Relaxed structures from a DFT study of atomic N adsorbed on Al/Co-terminated CoAl(110) precovered with 6.6 Al(CH3) per nm²

They can include metastable forms and reference structures, such as a clean host or a free molecule. Learned potentials proposed many of the starting structures, and made any amorphous part.

A slab (Al38C6Co32H18N), relaxed in rev-vdW-DF2 with the first 32 atoms held:
95
Lattice="9.8332 0 0 -3.2777 9.2708 0 0 0 25" pbc="T T F"
Al 0 0 6
Co 2.458 0 6
Al 4.917 0 6
Co 7.375 0 6
Co -0.819 2.318 6
Al 1.639 2.318 6
Co 4.097 2.318 6
Al 6.555 2.318 6
Al -1.639 4.635 6
Co 0.819 4.635 6
Al 3.278 4.635 6
Co 5.736 4.635 6
Co -2.458 6.953 6
Al 0 6.953 6
Co 2.458 6.953 6
Al 4.917 6.953 6
Co 0.819 1.159 8.007
Al 3.278 1.159 8.007
Co 5.736 1.159 8.007
Al 8.194 1.159 8.007
Al 0 3.477 8.007
Co 2.458 3.477 8.007
Al 4.917 3.477 8.007
Co 7.375 3.477 8.007
Co -0.819 5.794 8.007
Al 1.639 5.794 8.007
Co 4.097 5.794 8.007
Al 6.555 5.794 8.007
Al -1.639 8.112 8.007
Co 0.819 8.112 8.007
Al 3.278 8.112 8.007
Co 5.736 8.112 8.007
Al 0.027 0.052 9.99
Co -0.818 2.336 10.014
Al 1.639 2.318 10.028
Co 4.096 2.303 10.015
Al 6.555 2.319 9.997
Co 0.797 4.637 10.031
Al 3.25 4.583 9.992
Co 5.702 4.639 10.025
Al 8.176 4.667 10
Co 2.462 6.924 10.04
Co -2.463 6.98 10.041
Al -0.001 6.953 10.037
Al 4.917 6.952 9.992
Al 1.658 9.239 9.998
Co -0.798 9.269 10.025
Co 4.13 9.266 10.02
Co 5.749 1.08 11.948
Al 3.317 1.138 12.015
Al -0.025 3.487 12.03
Co 7.364 3.555 11.95
Co 3.963 5.551 12.04
Al 1.583 5.759 12.028
Al 6.488 5.838 12.031
Al 3.348 8.064 12.018
Al -1.595 8.156 12.019
Co 5.865 8.356 12.038
Co 0.844 1.211 12.13
Al 8.129 1.281 12.076
Co 2.437 3.422 12.132
Al 4.979 3.356 12.096
Co 0.88 8.09 12.149
Co -0.882 5.816 12.152
N 4.917 6.952 12.535
Al 5.124 0.147 13.936
Al 8.03 4.457 13.937
Al 9.793 0.072 13.995
Al 1.705 2.268 14.021
Al 3.249 4.611 13.996
Al -0.044 6.988 14.016
C 5.453 0.376 15.866
C 7.848 4.113 15.871
C 3.586 5.167 15.855
H 3.925 6.215 15.869
H 5.183 8.208 15.852
C 6.045 8.894 15.852
H 6.31 1.055 16.006
C 1.85 2.143 16.004
H 7.452 3.096 16.026
C -0.177 7.107 15.988
H 4.384 4.552 16.305
H 7.136 4.819 16.333
H -0.13 8.151 16.332
H 9.052 0.513 16.442
H 4.588 0.82 16.384
H 1.806 1.101 16.355
H 2.781 2.588 16.384
H -1.035 4.2 16.421
H -1.11 6.663 16.365
H -2.958 8.391 16.373
H 2.409 8.695 16.369
H 1.01 2.679 16.479
H 2.7 5.08 16.503
H 0.66 6.572 16.468

A slab (Al38C6Co32H18N), relaxed in rev-vdW-DF2 with the first 32 atoms held:
95
Lattice="9.8332 0 0 -3.2777 9.2708 0 0 0 25" pbc="T T F"
Al 0 0 6
Co 2.458 0 6
Al 4.917 0 6
Co 7.375 0 6
Co -0.819 2.318 6
Al 1.639 2.318 6
Co 4.097 2.318 6
Al 6.555 2.318 6
Al -1.639 4.635 6
Co 0.819 4.635 6
Al 3.278 4.635 6
Co 5.736 4.635 6
Co -2.458 6.953 6
Al 0 6.953 6
Co 2.458 6.953 6
Al 4.917 6.953 6
Co 0.819 1.159 8.007
Al 3.278 1.159 8.007
Co 5.736 1.159 8.007
Al 8.194 1.159 8.007
Al 0 3.477 8.007
Co 2.458 3.477 8.007
Al 4.917 3.477 8.007
Co 7.375 3.477 8.007
Co -0.819 5.794 8.007
Al 1.639 5.794 8.007
Co 4.097 5.794 8.007
Al 6.555 5.794 8.007
Al -1.639 8.112 8.007
Co 0.819 8.112 8.007
Al 3.278 8.112 8.007
Co 5.736 8.112 8.007
Al 0.024 0.03 9.953
Al 1.643 2.322 9.99
Co 4.116 2.294 10.018
Al 6.561 2.315 10.028
Co 8.992 2.358 9.991
Co 0.785 4.633 10.014
Al 3.253 4.595 10.013
Co 5.709 4.63 10.041
Al 8.161 4.658 10.02
Co 2.469 6.936 10.044
Co -2.455 6.976 10.044
Al -0.003 6.955 10.03
Al 4.917 6.96 10.008
Co -0.781 9.249 9.998
Al 1.669 9.248 10.021
Co 4.108 9.269 10.045
Co 0.841 1.188 11.907
Al 3.275 1.141 11.971
Al 8.289 1.208 12.008
Al 4.907 3.389 12.041
Al -0.044 3.491 12.026
Al 1.599 5.729 11.979
Al 6.458 5.858 12.002
Co 5.885 8.301 11.986
Co 5.799 1.108 12.124
Co 2.395 3.388 12.112
Co 7.338 3.522 12.121
Co 3.944 5.553 12.121
Co -0.885 5.833 12.118
Co 0.876 8.085 12.12
Al 3.344 8.059 12.079
Al -1.597 8.203 12.112
N 4.915 6.971 12.608
Al 1.411 2.049 13.909
Al 4.796 0.089 13.985
Al 6.747 2.199 13.991
Al 3.192 4.427 14.013
Al 7.974 4.798 13.992
Al 0.165 6.824 13.982
C 4.324 0.388 15.89
C 7.22 1.891 15.892
C 1.113 2.016 15.861
C 3.631 4.579 15.928
C 7.432 5.213 15.853
C 0.631 6.437 15.874
H 7.352 6.306 15.974
H 7.347 0.811 16.072
H 0.545 1.117 16.149
H 4.31 1.462 16.128
H 8.167 2.384 16.149
H 6.445 4.781 16.073
H 0.6 5.354 16.074
H 4.078 5.562 16.143
H 1.64 6.797 16.124
H 0.055 9.248 16.13
H 0.522 2.896 16.17
H 4.372 3.809 16.203
H 2.047 2.035 16.438
H 6.458 2.258 16.594
H 2.759 4.442 16.582
H -1.7 4.843 16.616
H -0.073 6.914 16.572
H 1.773 9.185 16.568

A slab (Al38C6Co32H18N), relaxed in rev-vdW-DF2 with the first 32 atoms held:
95
Lattice="9.8332 0 0 -3.2777 9.2708 0 0 0 25" pbc="T T F"
Al 0 0 6
Co 2.458 0 6
Al 4.917 0 6
Co 7.375 0 6
Co -0.819 2.318 6
Al 1.639 2.318 6
Co 4.097 2.318 6
Al 6.555 2.318 6
Al -1.639 4.635 6
Co 0.819 4.635 6
Al 3.278 4.635 6
Co 5.736 4.635 6
Co -2.458 6.953 6
Al 0 6.953 6
Co 2.458 6.953 6
Al 4.917 6.953 6
Co 0.819 1.159 8.007
Al 3.278 1.159 8.007
Co 5.736 1.159 8.007
Al 8.194 1.159 8.007
Al 0 3.477 8.007
Co 2.458 3.477 8.007
Al 4.917 3.477 8.007
Co 7.375 3.477 8.007
Co -0.819 5.794 8.007
Al 1.639 5.794 8.007
Co 4.097 5.794 8.007
Al 6.555 5.794 8.007
Al -1.639 8.112 8.007
Co 0.819 8.112 8.007
Al 3.278 8.112 8.007
Co 5.736 8.112 8.007
Al 0.04 0.042 9.991
Co 2.475 0.008 10.014
Co 7.402 0.005 10.041
Al 1.639 2.318 10.028
Co 4.106 2.297 10.03
Al 6.555 2.317 10.037
Co 9.005 2.337 10.025
Co 0.805 4.63 10.015
Al 3.238 4.592 9.992
Co 5.707 4.629 10.04
Al 8.157 4.643 9.998
Co 2.473 6.923 10.025
Al 0.002 6.953 9.997
Al 4.915 6.953 9.992
Co 7.359 6.983 10.02
Al 1.675 9.264 10.001
Co -0.898 5.78 11.949
Al 3.296 1.139 12.029
Al 8.221 1.215 12.019
Al 4.902 3.412 12.028
Al -0.033 3.507 12.014
Co 3.913 5.587 12.04
Al 6.487 5.844 12.018
Co 0.897 8.128 11.95
Al 3.341 8.063 12.031
Co 5.924 8.315 12.038
Co 0.86 1.199 12.13
Co 2.414 3.438 12.132
Co 7.334 3.526 12.149
Al 1.505 5.812 12.097
Al -1.502 8.091 12.076
Co 5.778 1.107 12.152
N 4.915 6.954 12.535
Al -1.57 4.88 13.936
Al 1.523 9.058 13.937
Al 6.603 2.287 14.016
Al 1.567 2.365 14.021
Al 3.266 4.598 13.996
Al -3.194 9.256 13.995
C 3.677 5.099 15.856
C -1.47 5.269 15.866
H 4.556 5.763 15.871
H 6.026 7.617 15.851
C 6.373 8.663 15.853
C 1.247 8.781 15.871
C 6.76 2.198 15.988
C 1.393 2.466 16.003
H -1.122 6.304 16.007
H 0.411 8.08 16.024
H 0.422 2.08 16.349
H 7.728 2.591 16.333
H 2.834 5.654 16.303
H 2.142 8.335 16.338
H 4.301 0.44 16.416
H 6.654 1.171 16.363
H 1.503 3.493 16.381
H -0.762 4.605 16.387
H 7.387 5.167 16.366
H -2.534 8.716 16.446
H 5.612 9.27 16.369
H 2.175 1.853 16.483
H 5.976 2.807 16.469
H 3.884 4.235 16.505

A slab (Al38C6Co32H18N), relaxed in rev-vdW-DF2 with the first 32 atoms held:
95
Lattice="9.8332 0 0 -3.2777 9.2708 0 0 0 25" pbc="T T F"
Al 0 0 6
Co 2.458 0 6
Al 4.917 0 6
Co 7.375 0 6
Co -0.819 2.318 6
Al 1.639 2.318 6
Co 4.097 2.318 6
Al 6.555 2.318 6
Al -1.639 4.635 6
Co 0.819 4.635 6
Al 3.278 4.635 6
Co 5.736 4.635 6
Co -2.458 6.953 6
Al 0 6.953 6
Co 2.458 6.953 6
Al 4.917 6.953 6
Co 0.819 1.159 8.007
Al 3.278 1.159 8.007
Co 5.736 1.159 8.007
Al 8.194 1.159 8.007
Al 0 3.477 8.007
Co 2.458 3.477 8.007
Al 4.917 3.477 8.007
Co 7.375 3.477 8.007
Co -0.819 5.794 8.007
Al 1.639 5.794 8.007
Co 4.097 5.794 8.007
Al 6.555 5.794 8.007
Al -1.639 8.112 8.007
Co 0.819 8.112 8.007
Al 3.278 8.112 8.007
Co 5.736 8.112 8.007
Al 0.035 0.048 9.986
Co 2.489 0.006 10.028
Co -0.812 2.342 10.011
Al 1.634 2.321 10.034
Co 4.102 2.287 10.027
Al 6.551 2.307 10.008
Co 0.798 4.619 10.008
Al 3.244 4.586 9.983
Co 5.703 4.639 10.026
Al 8.165 4.655 9.985
Co 2.474 6.938 10.038
Al 4.928 6.946 10.006
Al 0.008 6.961 10.006
Co 7.36 6.984 10.027
Al 1.67 9.249 10.035
Co 4.118 9.262 10.041
Al 3.31 1.136 12.024
Al 8.216 1.233 11.992
Al 4.909 3.409 12.019
Co 7.327 3.499 11.955
Co 3.953 5.575 12.025
Al 1.577 5.749 11.98
Co -0.857 5.83 11.952
Al -1.575 8.139 12.022
Co 5.896 8.323 12.033
Co 0.854 1.22 12.134
Co 2.413 3.427 12.132
Al -0.09 3.541 12.113
Al 6.56 5.791 12.114
Al 3.356 8.057 12.05
Co 5.786 1.115 12.152
Co 0.878 8.078 12.151
N 4.955 6.926 12.535
Al 6.723 2.509 13.929
Al -0.107 6.712 13.926
Al -0.009 0.051 13.986
Al 1.687 2.288 14.033
Al 3.213 4.644 13.981
Al 1.65 9.26 14.025
C 3.526 5.308 15.81
H 3.531 6.41 15.781
H 5.257 8.121 15.835
C 6.113 8.815 15.839
C 6.978 2.787 15.866
C -0.213 6.3 15.853
C 4.832 0.047 16
C 1.797 2.228 16.019
H 7.774 3.531 16.025
H -0.517 5.248 15.973
H 4.517 4.991 16.175
H 6.064 3.178 16.343
H -2.877 8.291 16.318
H 4.896 1.075 16.383
H 1.673 1.211 16.417
H 7.253 1.864 16.398
H 2.755 2.618 16.393
H 0.741 6.447 16.379
H -0.971 6.918 16.363
H 2.393 8.752 16.442
H 0.624 8.873 16.38
H 9.138 0.408 16.471
H 0.996 2.853 16.453
H 2.774 4.985 16.543

A slab (Al38C6Co32H18), relaxed in rev-vdW-DF2 with the first 32 atoms held:
94
Lattice="9.8332 0 0 -3.2777 9.2708 0 0 0 25" pbc="T T F"
Al 0 0 6
Co 2.458 0 6
Al 4.917 0 6
Co 7.375 0 6
Co -0.819 2.318 6
Al 1.639 2.318 6
Co 4.097 2.318 6
Al 6.555 2.318 6
Al -1.639 4.635 6
Co 0.819 4.635 6
Al 3.278 4.635 6
Co 5.736 4.635 6
Co -2.458 6.953 6
Al 0 6.953 6
Co 2.458 6.953 6
Al 4.917 6.953 6
Co 0.819 1.159 8.007
Al 3.278 1.159 8.007
Co 5.736 1.159 8.007
Al 8.194 1.159 8.007
Al 0 3.477 8.007
Co 2.458 3.477 8.007
Al 4.917 3.477 8.007
Co 7.375 3.477 8.007
Co -0.819 5.794 8.007
Al 1.639 5.794 8.007
Co 4.097 5.794 8.007
Al 6.555 5.794 8.007
Al -1.639 8.112 8.007
Co 0.819 8.112 8.007
Al 3.278 8.112 8.007
Co 5.736 8.112 8.007
Al -0.001 0.018 10.007
Co 2.458 0 10.028
Co 7.375 0 9.995
Co -0.808 2.318 10.013
Al 1.639 2.318 10.038
Co 4.087 2.321 10.014
Al 6.555 2.319 9.993
Co 0.819 4.635 10.033
Al 3.278 4.617 10.009
Co 5.736 4.635 9.999
Al -1.639 4.654 10.009
Co -2.448 6.95 10.014
Al 0 6.953 10.038
Co 2.447 6.953 10.013
Al 4.917 6.952 9.993
Al 1.64 9.253 10.007
Co 5.722 1.115 11.941
Co 7.391 3.521 11.941
Co 4.081 5.75 11.941
Co 5.75 8.156 11.941
Al 3.292 1.158 12.013
Al -0.002 3.47 12.024
Al 1.641 5.801 12.024
Al -1.653 8.113 12.013
Co 0.801 1.154 12.134
Al 8.118 1.209 12.068
Al 4.992 3.43 12.085
Co 2.479 3.481 12.137
Co -0.84 5.79 12.136
Al 6.48 5.841 12.084
Co 0.838 8.117 12.134
Al 3.354 8.062 12.068
Al 5.108 0.167 13.928
Al 8.048 4.434 13.928
Al 3.423 4.837 13.928
Al 6.365 9.103 13.928
Al 1.686 2.283 14.001
Al -0.048 6.989 14.001
C 5.435 0.382 15.858
C 7.865 4.097 15.861
C 3.604 5.178 15.861
C 6.04 8.887 15.859
H 6.296 1.053 16.004
C 1.827 2.165 15.97
H 7.502 3.069 16.019
H 3.967 6.206 16.017
C -0.194 7.104 15.97
H 5.189 8.203 16.006
H 1.794 1.12 16.313
H 2.756 2.619 16.343
H 4.342 4.494 16.313
H 7.125 4.781 16.31
H -1.14 6.679 16.334
H -0.128 8.145 16.32
H 9.075 0.572 16.351
H 4.571 0.83 16.377
H -1.026 4.22 16.418
H 2.661 5.057 16.417
H -2.924 8.457 16.381
H 2.382 8.696 16.355
H 0.985 2.69 16.453
H 0.627 6.548 16.454
